Computed values

transition-state theory on HSE06-D3(BJ)//r²SCAN+rVV10 with a CCSD(T) cluster correction gives the reaction AsH3(g) → AsH2* + H* (dissociative adsorption; AsH2 goes to the Si atom and H to the Ge atom) at two bonded surface atoms (bare Si and bare Ge) on otherwise H-terminated Si(110) (1.25 nm² slab cell) (remark: r2SCAN+rVV10 missed its lab check on barriers) a common logarithm of the rate constant in s⁻¹ for the adsorbed reactant to cross the barrier at 800 °C of 9.6 and a common logarithm of the rate constant in s⁻¹ for the adsorbed reactant to cross the barrier at 1000 °C of 10.1.
transition-state theory on r²SCAN+rVV10 gives the reaction SiH3CH3(g) → SiH3* + CH3* (dissociative adsorption) at two neighbouring top atoms (bare Si and bare Si) on otherwise H-terminated Si(111) (1.15 nm² slab cell) (remark: this method missed its lab check on barriers) a common logarithm of the rate constant in s⁻¹ for the adsorbed reactant to cross the barrier at 800 °C of 7.2.
transition-state theory on ωB97M-V//r²SCAN+rVV10 gives the reaction O-H* + O-InMe2* → (O)2InMe* + CH4 (later ligand exchange; following O-H* + InMe3 → O-InMe2* + CH4; the grafted In is bonded to one O of the surface) on a-SiO2 with 4.1 OH/nm² (1.45 nm² slab cell) (remark: r2SCAN+rVV10 missed its lab check on barriers; one patch of a glass that a learned potential made) a log10 of the rate constant in s⁻¹ at 100 °C of -1.6, a log10 of the rate constant in s⁻¹ at 200 °C of 1.4, a log10 of the rate constant in s⁻¹ at 300 °C of 3.3 and a log10 of the rate constant in s⁻¹ at 400 °C of 4.7.